transition-state theory on rev-vdW-DF2//r2SCAN+rVV10 (no better than guessing on published processes) gives the initial uptake of Mo(C6H6)2 after the inhibitor (dimethylamino)trimethylsilane (100 Pa; a full layer wherever it stays) on bare Mo(110) versus amorphous Si3N4 with 4.3 NH2 and 4.3 NH per nm² (precursor at 10 Pa) (remark: this method missed its lab check on sticking probabilities; first steps on ideal surfaces, not a film's selectivity; one patch of a glass that a learned potential made; the limits are for a further step that takes 1 s or no time; the slab has a lower form; this approach missed its lab check on selectivity; uptake on Mo(110) is rough; uptake on Si3N4 may be too low) a lower limit of log_10[R_uptake(Mo(110))/R_uptake(Si3N4)] at 150 °C of 8.8, a lower limit of log_10[R_uptake(Mo(110))/R_uptake(Si3N4)] at 250 °C of 7.1, a lower limit of log_10[R_uptake(Mo(110))/R_uptake(Si3N4)] at 350 °C of 6.0, an upper limit of log10(R_Mo(110)/R_Si3N4) for uptake at 150 °C of 12.3, an upper limit of log10(R_Mo(110)/R_Si3N4) for uptake at 250 °C of 9.9 and an upper limit of log10(R_Mo(110)/R_Si3N4) for uptake at 350 °C of 8.2.